Simulation summary

formula, symmetry, system, theory, remark, isotropic ⁷³Ge hyperfine constant [MHz], b(⁷³Ge) (hyperfine tensor with A∥ = a + 2b) [MHz]
rutile GeO2, P42/mnm, "Y on Ge's site, charge +1, spin 1, about C2v symmetry, nucleus: Ge with 6 O at 1.88 to 1.92 Å, 4.3 Å from the atom with the most spin, mean of 4 alike", HSE06, the isotropic part lacks core polarization, 0.62, -0.06
Ge, -, "Bi–S defect pair (Bi_Ge–S_Ge), at the measured lattice, charge 0, spin 1/2, about Cs symmetry, nucleus: Ge with 3 Ge at 2.44 to 2.47 Å and 1 S at 2.67 Å, with the most spin", PBEsol on HSE06 geometries, this charge is never the stable one; sensitive to the k-mesh; the isotropic part lacks core polarization, -172, -11.1
zinc-blende SiGe, -, "vanadium interstitial, an ordered alloy, charge +2, spin 3/2, about Td symmetry, nucleus: Ge with 4 Si at 2.39 to 2.40 Å, 4.91 Å from the atom with the most spin, mean of 4 alike", PBEsol on HSE06 geometries, the isotropic part lacks core polarization, -3.20, -0.45